First-principles data

When the recoil ejection of F from the surface of F-modified (100) Si (2×1 reconstruction, starting termination of one Cl per dimer atom, 3.4 F-for-Cl substitutions per nm²) (outward normal impulse on the fluorine atom, bound to 1 surface silicon atom and recessed 0.42 Å from the highest atom, 1.18 nm² simulation cell at 0 K) is calculated with r2SCAN molecular dynamics (remark: this method missed its lab check on differences between elements' cohesive energies), the threshold recoil energy is 6.74 eV and the ratio of the threshold recoil energy to the frozen-atom removal energy is 1.17.